{"formula": "Te₂Se", "sg": "P6₃mc", "case": "two-dimensional structure, number of layers: 2", "xc": "HSE06+D3(BJ)", "electron band mass [m₀]": 0.10}
{"formula": "Mo3S5Te", "sg": "Cm", "xc": "HISS", "electron band mass [m₀]": 0.58}
{"formula": "Cs3K2AuAs2", "sg": "R-3m", "xc": "r2SCAN", "electron band mass [m₀]": 0.24}
{"formula": "CdNbVO₆", "sg": "Amm2", "xc": "PBEsol", "remark": "doubtful", "electron band mass [m₀]": 2.13}
{"formula": "AgPb2ClBr4", "sg": "C2/m", "xc": "PBEsol", "electron band mass [m₀]": 0.37}
{"formula": "SrGa2O4", "sg": "Fd-3m", "xc": "SOGGA11", "electron band mass [m₀]": 0.36}
{"formula": "Li₄Si₂TeSe₄S", "sg": "Cm", "xc": "HSE06", "electron band mass [m₀]": 0.58}
{"formula": "Na₄GaI₅", "sg": "C2/m", "xc": "PBEsol", "remark": "doubtful", "electron band mass [m₀]": 0.51}
{"formula": "Ca3MgS2O2", "sg": "Cmmm", "xc": "mBJ", "electron band mass [m₀]": 0.54}
{"formula": "Tl2SeBr6", "sg": "I4/m", "xc": "r2SCAN", "electron band mass [m₀]": 0.48}
{"formula": "Mg₂Al₃InTe₈", "sg": "Pm", "xc": "HSE06", "electron band mass [m₀]": 0.21}
{"formula": "NiO2", "sg": "R-3m", "case": "sheet, 4 layers", "xc": "LAK", "electron band mass [m₀]": 0.81}
{"formula": "Sr₆As₃P", "sg": "Cm", "xc": "PBEsol", "electron band mass [m₀]": 0.43}
{"formula": "Cd3O2S", "sg": "Cc", "xc": "r2SCAN+rVV10", "electron band mass [m₀]": 0.08}
{"formula": "tin dioxide (SnO₂)", "sg": "P3̄m1", "case": "two-dimensional structure, number of layers: 3", "xc": "PBEsol+D3", "electron band mass [m₀]": 0.29}
{"formula": "Zn₃Cd₃SnGe₅As₁₂", "sg": "P1", "xc": "r2SCAN", "remark": "doubtful: the gap is so narrow that the bands may be inverted", "electron band mass [m₀]": 0.02}